Simulation summary

Compound & Space group & Case & Theory & Bader charge of Au (at the transition state) [e] & Magnetic moment of Au (at the transition state) [μB] & Relaxation volume (at the transition state) [Å³] & Shortest Au-N distance (at the transition state) [Å] & Shortest Au-Ta distance (at the transition state) [Å] \\
\hline
hexagonal TaN (tantalum nitride) & P-62m & diffusion of interstitial Au & r2SCAN & -0.91 & 0 & 24.9 & 2.12 & 2.33 \\